Computed values

At the DFT (r2SCAN) level, an O vacancy with added 2 H near the interface of SiO2 on Si(001) (model 2) (1.4 Å from interface 1 on the amorphous SiO₂ side) (remark: one site in one model; one charge is only metastable; the passivant doesn't stay bonded at the defect; the same calculation in HSE06 missed its lab check) shows a transition level above valence band of Si (+2/0) of -1.64 eV and a transition level above valence band of Si (+1/0) of -3.55 eV.